First-principles data

| Crystal | Case | Method | Remark | Result |
|---|---|---|---|---|
| aqueous cleavage of the Hf-O bond of Hf(OH)3-OY(OH)2(H2O) (a cluster model of doped or mixed HfO2) by F⁻ | pathway with the entering group first bound to the metal, at 1 M etchant with 3 more explicit waters | PBE0-D3(BJ)/SMD//B3LYP-D4 | this method missed its lab check; the metal has fewer neighbors than in many solids, so may react far more easily than its film; the metal may hold too few waters; ωB97M-V's barriers on metals are below measured ones; forms with a further bridge, which can be much lower, were left out | ΔG‡ at 25 °C (maximum rise in G from the reactants or any prior minimum) 50.5 kJ/mol; decadic logarithm of the Eyring–Polanyi rate per bond in s⁻¹ at 25 °C with etchant at 1 mol dm⁻³ 3.9 |
| aqueous Ge-Si scission with HF2⁻ as the etching species (GeH(SiH3)F-SiH3 cluster for SiGe) | 3 extra explicit H2O, [etchant] = 1 M, associative alternative to the lowest pathway found | r2SCAN-D4/SMD//B3LYP-D4 | this method missed its lab check; ωB97M-V's barriers for Ge and SiGe are far above those from measured etch rates | ΔG‡ at 25 °C (maximum rise in G from the reactants or any prior minimum) 137.2 kJ/mol |
| the aqueous cleavage of the Mo-O bond of MoO2(OH)-OMoO2OH (a cluster model of MoO3) by HF | 3 further explicit waters, etchant at 1 mol/L, a path on which the metal first binds the new group | ωB97M-V/SMD//B3LYP-D4 | this method missed its lab check; the metal has fewer neighbors than in many solids, so may react far more easily than its film; the metal may hold too few waters; ωB97M-V's barriers on metals are below measured ones; forms with a further bridge, which can be much lower, were left out | ΔG‡ at 25 °C (maximum rise in G from the reactants or any prior minimum) 67.0 kJ/mol; decadic logarithm of the Eyring–Polanyi rate per bond in s⁻¹ at 25 °C with etchant at 1 mol dm⁻³ 1.1 |
| the aqueous cleavage of the Si-Si bond of Si(OH)3-SiH2OH (a cluster model of silicon) by water | 3 further explicit waters, in pure water, associative path | r2SCAN-D4/SMD//B3LYP-D4 | this method missed its lab check | ΔG‡ at 25 °C (maximum rise in G from the reactants or any prior minimum) 103.4 kJ/mol; log₁₀(k_TST/s⁻¹) per bond (pure H₂O, 25 °C) -5.3 |
| oxidation of the Si-Si bond in the silicon cluster model Si(OH)3-SiH3 by HOCl in aqueous solution | microsolvated by 3 additional waters, 1 mol/L etchant, concerted oxidation | r2SCAN-D4/SMD//B3LYP-D4 | this method missed its lab check | ΔG‡ at 25 °C (maximum rise in G from the reactants or any prior minimum) 58.9 kJ/mol; decadic logarithm of the Eyring–Polanyi rate per bond in s⁻¹ at 25 °C with etchant at 1 mol dm⁻³ 2.5 |
| reaction of OH⁻ with Ge(GeH3)3-H (a germanium cluster model) in water that breaks the Ge–H bond | 3 extra explicit H2O, [etchant] = 1 M, direct, adduct-free alternative to the lowest pathway found | LC-ωPBE-D3(BJ)/SMD//B3LYP-D4 | this method missed its lab check; ωB97M-V's barriers for Ge and SiGe are far above those from measured etch rates | ΔG‡ at 25 °C (maximum rise in G from the reactants or any prior minimum) 136.4 kJ/mol |
| aqueous Ge-O scission with HF2⁻ as the etching species (GeCl(OH)2-OGeH3 cluster for GeO2) | 3 additional explicit water molecules, 1 M etchant, associative mechanism | r2SCAN-D4/SMD//B3LYP-D4 | this method missed its lab check | ΔG‡ at 25 °C (maximum rise in G from the reactants or any prior minimum) 34.5 kJ/mol; decadic logarithm of the Eyring–Polanyi rate per bond in s⁻¹ at 25 °C with etchant at 1 mol dm⁻³ 6.8 |
| the aqueous cleavage of the Si-O bond of SiF3-OSi(OH)3 (a cluster model of SiO2) by water (helped by H2SO4) | 3 further explicit waters, etchant at 1 mol/L, its parts already together, an alternative to the lowest path found, associative path | PBE0-D3(BJ)/SMD//B3LYP-D4 | this method missed its lab check; rough, as a constrained structure stands in for a saddle; the vibrations don't confirm a saddle | ΔG‡ at 25 °C (maximum rise in G from the reactants or any prior minimum) 63.7 kJ/mol |
| aqueous In–P oxidation reaction between Br2 and the InCl2(H2O)–PH2 molecular cluster model of InP | 3 more waters included explicitly, 1 mol dm⁻³ etchant, oxidation proceeds stepwise | r2SCAN-D4/SMD//B3LYP-D4 | this method missed its lab check; rough, as its top isn't a saddle; the metal has fewer neighbors than in many solids, so may react far more easily than its film; the metal may hold too few waters; ωB97M-V's barriers on metals are below measured ones | ΔG‡ at 25 °C (maximum rise in G from the reactants or any prior minimum) 27.8 kJ/mol; decadic logarithm of the Eyring–Polanyi rate per bond in s⁻¹ at 25 °C with etchant at 1 mol dm⁻³ 7.9 |
| cleavage of the Si–O bond in Si(CH3)3-OH, a molecular model of low-k organosilicate glass, by aqueous H3PO4 | explicit solvation by 3 extra waters, 1 molar etchant, direct channel, not via an adduct | r2SCAN-D4/SMD//B3LYP-D4 | this method missed its lab check; a structure keeps a stray imaginary mode | ΔG‡ at 25 °C (maximum rise in G from the reactants or any prior minimum) 94.0 kJ/mol; decadic logarithm of the Eyring–Polanyi rate per bond in s⁻¹ at 25 °C with etchant at 1 mol dm⁻³ -3.7 |
| the aqueous cleavage of the As-O bond of As(OH)2-OAs(OH)2 (a cluster model of the native oxide of a III-V compound of As) by water | 3 further explicit waters, in pure water, associative path | LC-ωPBE-D3(BJ)/SMD//B3LYP-D4 | this method missed its lab check | ΔG‡ at 25 °C (maximum rise in G from the reactants or any prior minimum) 86.6 kJ/mol; log₁₀(k_TST/s⁻¹) per bond (pure H₂O, 25 °C) -2.4 |
| OH⁻-induced cleavage in water of the Ge–Si bond in a Ge(OSiH3)3-SiH3 cluster representing SiGe below its native oxide layer | 3 additional explicit water molecules, 1 M etchant, associative mechanism | ωB97M-V/SMD//B3LYP-D4 | this method missed its lab check; ωB97M-V's barriers for Ge and SiGe are far above those from measured etch rates | ΔG‡ at 25 °C (maximum rise in G from the reactants or any prior minimum) 106.7 kJ/mol; decadic logarithm of the Eyring–Polanyi rate per bond in s⁻¹ at 25 °C with etchant at 1 mol dm⁻³ -5.9; log_10 of the second-order transition-state theory rate constant per bond in M⁻¹ s⁻¹ (25 °C, dilute limit) -3.4 |
| Si-N bond breaking by H2O (aqueous, Si3N4 cluster model Si(NH2)2(OH)-NH2) | alternative associative route rather than the lowest found, in neat water with 3 additional explicit waters | ωB97M-V/SMD//B3LYP-D4 | this method missed its lab check; ωB97M-V's Si-N barriers are far below those from measured etch rates | ΔG‡ at 25 °C (maximum rise in G from the reactants or any prior minimum) 62.3 kJ/mol |
| Si–O bond-breaking step in the wet etching of SiO2 (modeled by the SiF3-OSi(OH)3 cluster) by aqueous HO2⁻ with retention of the etchant's O–O bond | 3 additional explicit water molecules, 1 M etchant, associative mechanism | PBE0-D3(BJ)/SMD//B3LYP-D4 | this method missed its lab check | activation free energy at 25 °C (largest rise from the reactants or any earlier minimum, on or off the pathway) 59.3 kJ/mol; decadic logarithm of the Eyring–Polanyi rate per bond in s⁻¹ at 25 °C with etchant at 1 mol dm⁻³ 2.4 |
| OH⁻-induced cleavage in water of the Ge–Si bond in a Ge(OSiH3)2(SiH3)-SiH3 cluster representing SiGe below its native oxide layer | 3 extra explicit H2O, [etchant] = 1 M, associative alternative to the lowest pathway found | ωB97M-V/C-PCM//B3LYP-D4 | this method missed its lab check; ωB97M-V's barriers for Ge and SiGe are far above those from measured etch rates | ΔG‡ at 25 °C (maximum rise in G from the reactants or any prior minimum) 76.5 kJ/mol |
| hydrolytic Si–N scission mediated by aqueous H3PO4 in a Si(NH2)2F-NH2 cluster representing silicon nitride | 3 extra explicit H2O, [etchant] = 1 M, associative alternative to the lowest pathway found | ωB97M-V/C-PCM//B3LYP-D4 | this method missed its lab check; ωB97M-V's Si-N barriers are far below those from measured etch rates | ΔG‡ at 25 °C (maximum rise in G from the reactants or any prior minimum) 118.2 kJ/mol |
| the aqueous cleavage of the Si-O bond of Si(OH)2F-OSiH3 (a cluster model of SiO2) by HF | 3 further explicit waters, etchant at 1 mol/L, associative path | r2SCAN-D4/SMD//B3LYP-D4 | this method missed its lab check | ΔG‡ at 25 °C (maximum rise in G from the reactants or any prior minimum) 37.7 kJ/mol; decadic logarithm of the Eyring–Polanyi rate per bond in s⁻¹ at 25 °C with etchant at 1 mol dm⁻³ 6.2 |
| aqueous cleavage of the Si-F bond of Si(SiH3)3-F (a cluster model of silicon after a halogen's etch) by HO2⁻ (keeping its O-O bond) | 3 additional explicit water molecules, 1 M etchant, associative mechanism | r2SCAN-D4/SMD//B3LYP-D4 | this method missed its lab check | activation free energy at 25 °C (largest rise from the reactants or any earlier minimum, on or off the pathway) 38.5 kJ/mol; decadic logarithm of the Eyring–Polanyi rate per bond in s⁻¹ at 25 °C with etchant at 1 mol dm⁻³ 6.1 |
| Si–N bond cleavage in SiF3-NH2 (silicon nitride cluster model) via acid hydrolysis with aqueous H3O⁺ | 3 additional explicit water molecules, 1 M etchant, associative mechanism | LC-ωPBE-D3(BJ)/SMD//B3LYP-D4 | this method missed its lab check; probably too high, as the hydronium must stay beside the bond; ωB97M-V's Si-N barriers are far below those from measured etch rates | activation free energy at 25 °C (largest rise from the reactants or any earlier minimum, on or off the pathway) 66.2 kJ/mol; decadic logarithm of the Eyring–Polanyi rate per bond in s⁻¹ at 25 °C with etchant at 1 mol dm⁻³ 1.2 |
| aqueous Ge-Si scission with OH⁻ as the etching species (GeH2(SiH3)-SiH3 cluster for SiGe) | explicit solvation by 3 extra waters, 1 molar etchant, direct channel, not via an adduct | ωB97M-V/C-PCM//B3LYP-D4 | this method missed its lab check; ωB97M-V's barriers for Ge and SiGe are far above those from measured etch rates | ΔG‡ at 25 °C (maximum rise in G from the reactants or any prior minimum) 116.8 kJ/mol; decadic logarithm of the Eyring–Polanyi rate per bond in s⁻¹ at 25 °C with etchant at 1 mol dm⁻³ -7.7 |
| hydrolytic cleavage of the silicon–oxygen bond of the SiO2 model compound Si(OSiH3)(OH)F-OSiH3 facilitated by aqueous H3PO4 | 3 additional explicit water molecules, 1 M etchant, associative mechanism | r2SCAN-D4/SMD//B3LYP-D4 | this method missed its lab check | ΔG‡ at 25 °C (maximum rise in G from the reactants or any prior minimum) 59.3 kJ/mol; decadic logarithm of the Eyring–Polanyi rate per bond in s⁻¹ at 25 °C with etchant at 1 mol dm⁻³ 2.4 |
| hydrolytic cleavage of the silicon–oxygen bond of the SiO2 model compound Si(OH)3-OSi(OH)3 facilitated by aqueous HF | 3 extra explicit H2O, [etchant] = 1 M, associative alternative to the lowest pathway found | ωB97M-V/C-PCM//B3LYP-D4 | this method missed its lab check | ΔG‡ at 25 °C (maximum rise in G from the reactants or any prior minimum) 99.3 kJ/mol |
| Si–N bond-breaking reaction between HF2⁻ and a cluster mimicking silicon nitride (Si(NH2)3-NHSi(NH2)3) under aqueous conditions | 3 additional explicit water molecules, 1 M etchant, associative mechanism | LC-ωPBE-D3(BJ)/SMD//B3LYP-D4 | this method missed its lab check; probably overstates the barrier, as another protonated group would leave first; ωB97M-V's Si-N barriers are far below those from measured etch rates | ΔG‡ at 25 °C (maximum rise in G from the reactants or any prior minimum) 52.9 kJ/mol; decadic logarithm of the Eyring–Polanyi rate per bond in s⁻¹ at 25 °C with etchant at 1 mol dm⁻³ 3.5 |
| combined attack of HF(aq) and H3O⁺(aq) that cleaves the Si–N bond in silicon nitride modeled as the cluster Si(NH2)3-NHSiF3 | explicit solvation by 3 extra waters, 1 molar etchant in preassociated form, associative channel | PBE0-D3(BJ)/SMD//B3LYP-D4 | this method missed its lab check; probably overstates the barrier, as another protonated group would leave first; ωB97M-V's Si-N barriers are far below those from measured etch rates | ΔG‡ at 25 °C (maximum rise in G from the reactants or any prior minimum) 79.5 kJ/mol; log10 of the per-bond transition state theory rate in s⁻¹ at 25 °C with 1 M preformed etchant complex -1.1 |
| aqueous cleavage of the Si-H bond of Si-H on the dimer of a nine-atom cage cut from Si(100) and capped with H (a cluster model of silicon) by water | model with 3 extra explicit waters, reacting associatively in pure water | ωB97M-V/SMD//B3LYP-D4 | this method missed its lab check | ΔG‡ at 25 °C (maximum rise in G from the reactants or any prior minimum) 138.6 kJ/mol; log₁₀(k_TST/s⁻¹) per bond (pure H₂O, 25 °C) -11.5 |
| H2PO4⁻-induced splitting of the Ti–N bond in the oxidized titanium nitride surface model Ti(OH)3-NHTi(OH)3 under aqueous conditions | pathway with the entering group first bound to the metal, at 1 M etchant with 3 more explicit waters | ωB97M-V/C-PCM//B3LYP-D4 | this method missed its lab check; the metal has fewer neighbors than in many solids, so may react far more easily than its film; the metal may hold too few waters; ωB97M-V's barriers on metals are below measured ones; forms with a further bridge, which can be much lower, were left out | ΔG‡ at 25 °C (maximum rise in G from the reactants or any prior minimum) 34.4 kJ/mol; decadic logarithm of the Eyring–Polanyi rate per bond in s⁻¹ at 25 °C with etchant at 1 mol dm⁻³ 6.8 |
| aqueous oxidation of the Ge-Ge bond of GeH3-GeH3 (a cluster model of germanium) by H2O2 | microsolvated by 3 additional waters, 1 mol/L etchant, concerted oxidation | r2SCAN-D4/SMD//B3LYP-D4 | this method missed its lab check; B3LYP-D4 and ωB97M-V disagree, so the saddle may be misplaced; ωB97M-V's barriers for Ge and SiGe are far above those from measured etch rates | ΔG‡ at 25 °C (maximum rise in G from the reactants or any prior minimum) 113.6 kJ/mol; decadic logarithm of the Eyring–Polanyi rate per bond in s⁻¹ at 25 °C with etchant at 1 mol dm⁻³ -7.1 |
| the aqueous cleavage of the Si-C bond of SiF3-CH3 (a cluster model of a low-k organosilicate) by acid hydrolysis with H3O⁺ | 3 further explicit waters, etchant at 1 mol/L, associative path | ωB97M-V/C-PCM//B3LYP-D4 | this method missed its lab check; probably too high, as the hydronium must stay beside the bond | ΔG‡ at 25 °C (maximum rise in G from the reactants or any prior minimum) 198.5 kJ/mol; decadic logarithm of the Eyring–Polanyi rate per bond in s⁻¹ at 25 °C with etchant at 1 mol dm⁻³ -22.0 |
| silicon nitride wet-etch step in which water, aided by H3PO4, cleaves the Si–N bond of Si(OH)2-NH in the ring cluster model Si(OH)2NH(SiH2NH)3 in aqueous solution | 3 extra explicit H2O, [etchant] = 1 M, associative alternative to the lowest pathway found | ωB97M-V/SMD//B3LYP-D4 | this method missed its lab check; ωB97M-V's Si-N barriers are far below those from measured etch rates | ΔG‡ at 25 °C (maximum rise in G from the reactants or any prior minimum) 57.6 kJ/mol |
| water-only wet etch step on an oxidized Hf nitride surface (cluster Hf(OH)3-NHHf(OH)3, Hf-N bond hydrolyzed) | +3 explicit H2O, pure H2O, hydrolysis | ωB97M-V/C-PCM//B3LYP-D4 | this method missed its lab check; the metal has fewer neighbors than in many solids, so may react far more easily than its film; the metal may hold too few waters; ωB97M-V's barriers on metals are below measured ones; forms with a further bridge, which can be much lower, were left out | ΔG‡ at 25 °C (maximum rise in G from the reactants or any prior minimum) 46.0 kJ/mol; log₁₀(k_TST/s⁻¹) per bond (pure H₂O, 25 °C) 4.7 |
| the aqueous cleavage of the Si-O bond of Si(OH)3-OSiH3 (a cluster model of SiO2) by H2O2 (keeping its O-O bond) | 3 further explicit waters, etchant at 1 mol/L, associative path | PBE0-D3(BJ)/SMD//B3LYP-D4 | this method missed its lab check | ΔG‡ at 25 °C (maximum rise in G from the reactants or any prior minimum) 94.7 kJ/mol; decadic logarithm of the Eyring–Polanyi rate per bond in s⁻¹ at 25 °C with etchant at 1 mol dm⁻³ -3.8 |
| Si-Cl bond scission by HF in the halogen-etched Si model cluster SiH(SiH3)2-Cl in water | 3 additional explicit water molecules, 1 M etchant, associative mechanism | DLPNO-CCSD(T)/CBS//B3LYP-D4 plus ωB97M-V/SMD solvation | this method missed its lab check | ΔG‡ at 25 °C (maximum rise in G from the reactants or any prior minimum) 44.2 kJ/mol; decadic logarithm of the Eyring–Polanyi rate per bond in s⁻¹ at 25 °C with etchant at 1 mol dm⁻³ 5.1 |